SnSi7Ge8 in Amm2, neutral Si vacancy (site 3 of 4), 48-atom cell by HSE → theoretical widest gap in the density of states around EF 0.433 eV, theoretical E_LUMO − E_HOMO 0.000 eV
monoclinic Mo₈VNbSi₆ in C2, neutral Nb antisite on the Mo site, 32-atom cell by TM → density of states within about 0.4 eV of the Fermi energy 0.617 states/eV per atom
hexagonal Nb₇C₃N₄ in P6̄m2 by r²SCAN → length of lattice vector a 2.996 angstrom, c-axis lattice parameter 20.04 angstrom
LaTaN2O in P21/m, (010) surface, 5.8 Å film by r²SCAN → EA 1.70 eV
RuFeCoGa in F-43m, Al substituting for Co, 1 in 8 by r²SCAN → density of states within about 0.4 eV of the Fermi energy 0.422 states/eV per atom, spin polarization near the Fermi level -11.30 %, net spin magnetisation per cell 36.47 Bohr magnetons, maximum local spin moment 3.071 Bohr magnetons
monoclinic Ir₃Y₅ in Cc, substitutional Ca on the Y site (5-fold site), 1 in 20 by SOGGA11 → density of states within about 0.4 eV of the Fermi energy 0.671 states/eV per atom
monoclinic AuAsTe (001) surface in P2₁/c, 12.9 Å film by DFT-LDA → work function Φ 4.96 eV
rhombohedral NiPt₃ (112̄0) surface in R3̄m, 5.4 Å film by GGA-PBEsol → work function Φ 5.34 eV
triclinic RbCl₃ in P1̄ by PET-OMat-S (machine-learned potential) → volume per atom 43.2 Å^3/atom
BaSrSi in Pnma, (100) surface, 8.4 Å film by SG4 → ionization potential 1.83 eV
tetragonal SnIn₂Ag₂ (100) surface in P4/mbm, 4.1 Å film by MACE-MPA-0 (machine-learned potential) → surface energy γ 0.55 J m⁻²
tetragonal Ga₂Ru₂Sc in P4/mbm, substitutional Sn on the Ga site, 1 in 12 by HSE → energy of substitution 0.95 eV
TaWMo3 in I4mm by vdW-DF2 (remark: doubtful: it includes the strain energy of another functional's geometry) → E_f -0.04 eV atom⁻¹
monoclinic Ag₂Cr₂SbS₆ in C2/m by GGA-PBEsol → S-wave velocity of the polycrystalline material 1.820 km s⁻¹, θD^el 218.7 K
rhombohedral Sn₂Se₃ (0001) surface in R3̄c, 6.5 Å film by HSE (remark: doubtful: this k-mesh is coarse for a metal) → ionization potential 5.35 eV
Ba2CuGa7 in Cmm2 by BEEF-vdW (remark: doubtful) → density of states within about 0.4 eV of the Fermi energy 0.357 states/eV per atom